Computed values

We ran r2SCAN+rVV10 on antipolar orthorhombic (Pbca) Hf0.5Zr0.5O2 with Be on 3.12% of the cation sites and compensating vacancies on 1.56% of the O sites (clamped to the polar phase's (111) plane at 0% biaxial strain, in its own lowest orientation, one quasi-random Zr16Hf15BeO63 cell) and found that its mean Bader net atomic charge on beryllium is 1.76 e, its mean Bader net atomic charge on hafnium is 2.73 e, its mean Bader net atomic charge on zirconium is 2.69 e and its mean Bader net atomic charge on oxygen is -1.36 e.